First-principles data

1. trigonal SnTe4V (space group No. 164): PBE+D3(BJ) density of states N(E) averaged over approximately EF ± 0.4 eV 0.750 states/eV per atom, DOS spin polarization near EF 43.47 %, highest spin moment of any atom 1.514 μ_B
2. tetragonal C2TiV (space group No. 123): DFT-PBEsol density of states N(E) averaged over approximately EF ± 0.4 eV 0.431 states/eV per atom